Computed values

Crystal, System, Functional, Remark, Result
amorphous In-Ga-Zn oxide (In:Ga:Zn = 1:1:4), "O atom (bonded to 2 In, 1 Ga and 1 Zn at 1.88 to 2.34 Å), defect-free, quenched sample 4", r2SCAN with semicore states, such values missed their lab check; a learned potential made the glass, quadrupole coupling C_Q of ¹⁷O 2.86 MHz
amorphous InGaZnO4 of low density (5.53 g/cm³), "O atom (bonded to 1 In, 1 Ga and 2 Zn at 1.86 to 2.34 Å), defect-free, quenched sample 7", LAK on r2SCAN geometries, such values missed their lab check; a learned potential made the glass, quadrupole coupling C_Q of ¹⁷O 1.00 MHz
glassy Ga2O3, "O atom (bonded to 3 Ga; to 4 Ga without the defect; 2.40 Å from the defect) at interstitial H (charge -1; as H on metal; nearest metals Ga at 1.6 Å, Ga at 2.2 Å, Ga at 2.5 Å, Ga at 2.6 Å and Ga at 3.2 Å)", r2SCAN meta-GGA, such values missed their lab check; a learned potential made the glass; usually not the lowest form at this charge; includes a lasting rearrangement of the glass, quadrupole coupling C_Q of ¹⁷O 4.72 MHz; field-gradient asymmetry η 0.62
amorphous In-Ga-Zn-O (In:Ga:Zn = 1:3:6), "O atom (bonded to 2 Ga; 3.77 Å from the defect) at an O vacancy holding one H (charge +1; as H on metal; the missing O was bonded to 2 Ga and 1 Zn; nearest metals Ga at 1.8 Å, Zn at 2.3 Å, Ga at 2.3 Å, Zn at 3.1 Å and Ga at 3.1 Å)", r2SCAN meta-GGA, "such values missed their lab check; a learned potential made the glass; the sign means little, as η is near 1", quadrupole coupling C_Q of ¹⁷O 5.22 MHz; field-gradient asymmetry η 1